{"compound": "Hf6NbBi2", "space_group": "P-62m", "method": "DFT-r2SCAN", "mean Bader charge on hafnium atoms [e]": 0.84, "mean Bader charge on niobium atoms [e]": -1.74, "mean Bader charge on bismuth atoms [e]": -1.66}
{"compound": "NbRhZn2", "space_group": "Pmmn, No. 59", "method": "DFT-r2SCAN", "formation energy per atom [eV per atom]": -0.31}
{"compound": "InGaAlSb3", "space_group": "Imm2", "method": "DFT-HSE06", "calculated electronic band gap [eV]": 0.95}
{"compound": "CdZrWO6", "space_group": "P42nm, No. 102", "method": "r²SCAN shifted to the HSE06 gap", "photon energy hν at the 1 per micron onset of direct absorption [eV]": 4.11, "calculated offset of the absorption onset above the band gap [eV]": 0.35, "photon energy hν at the 10 per micron onset of direct absorption [eV]": 4.21, "direct-transition absorption coefficient α(589 nm) [per μm]": 0.00, "ideal solar cell efficiency for a 0.5 μm thick absorber with direct absorption only [%]": 0.0}